Computed values

With PBEsol on HSE06 geometries, we obtain for Pd incorporated on the Ga sublattice in GaAs (charge 0, spin 3/2, about Td symmetry, nucleus: As with 4 Ga at 2.45 to 2.46 Å, 10.12 Å from the atom with the most spin, mean of 12 alike) (remark: the ground state is unsure) an arsenic-75 quadrupolar coupling constant CQ of 1.20 MHz and an integrated spin magnetization in the atom's Voronoi volume of 0.011 electrons.